r2SCAN predicts that the (010) surface of Ga5P3Te3 in Pmm2 (remark: on the GaTe side of (010), next to Ga) has an energy of H2's fragments side by side in r2SCAN of -1.35 eV. r2SCAN predicts that the (11-20) surface of Ti3C2P in P6_3/mmc (remark: on (11−20), next to C and Ti) has an energy of H2's fragments side by side in r2SCAN of -1.63 eV. r2SCAN gives the (103) surface of Sb4Se3S3 in P2_1/m (remark: on (103), next to S and Sb) an energy of H2's fragments side by side in r2SCAN of 0.45 eV. r2SCAN predicts that the (112) surface of LaMg6Ga2 in P4/mmm (remark: on (112), next to Ga, La and Mg) has an energy of H2's fragments side by side in r2SCAN of -0.79 eV. r2SCAN predicts that the (20-1) surface of Ir2In5 in C2/c (remark: on (20−1), next to Ir) has an energy of H2's fragments side by side in r2SCAN of -0.98 eV.